Calculated properties

the Ti-Zn compound TiZn3 (#194) was studied in r2SCAN, where its basal-plane resistivity due to electron-phonon scattering at 300 K equals 29.16 uOhm cm, its phonon-induced electrical resistivity in the c direction at 300 K equals 29.58 uOhm cm, its λ_ep equals 0.428 and its mean free path of electrons at 300 K equals 6.709 nm.